Simulation summary

MoCrRuPt (Pmmm) by r2SCAN -> enthalpy of formation -0.13 eV per atom
La2PtSn (Amm2) by r2SCAN -> enthalpy of formation -1.03 eV per atom
CoMnN2 (R3m) by r2SCAN -> enthalpy of formation -0.19 eV per atom
LaCo12B6 (R-3m) by r2SCAN -> enthalpy of formation -0.24 eV per atom